* bare W(110), reaction Ru(PhEt)(Et-chd) → C16H21Ru* + H* (by C-H scission; Ru(PhEt)(Et-chd) = (1-ethyl-1,4-cyclohexadiene)(ethylbenzene)ruthenium), 1.13 nm² cell: r2SCAN+rVV10 (remark: crowded by its periodic images) transition-state Bader charge of the reacting W atom 0.39 e, transition-state Bader charge of the reacting C atom -0.42 e, transition-state Bader charge of the reacting H atom -0.14 e